Simulation summary

We ran r2SCAN+rVV10 on Pmmn Cu3Sn(001) on a P-4m2 AlGaAs2(001) [zincblende (100)] substrate and found that its d_min (film–substrate) is 2.40 Å and its interface dipole is -0.05 eV.

When P-4m2 InGaP2(112) [zincblende (110)] on a P-4m2 AlInP2(100) [zincblende (110)] substrate, coincidence cell 3 is calculated with r2SCAN+rVV10, the ideal work of adhesion is 2.03 J/m², the closest approach of atoms across the junction is 2.38 Å and the interface dipole is -0.10 eV.

We ran r2SCAN+rVV10 on Fd-3m ZrW2(110) on a F-43m TbNiSb(110) substrate and found that its d_min (film–substrate) is 2.28 Å and its interface dipole is 0.54 eV.

When Pmmn Ag3Sn(021) on C2/m CuAl(10-1) is calculated with r2SCAN+rVV10, the ideal work of separation (W_sep) is 1.89 J/m², the d_min (film–substrate) is 2.50 Å and the work function difference (Ag3Sn minus CuAl) is -0.09 eV.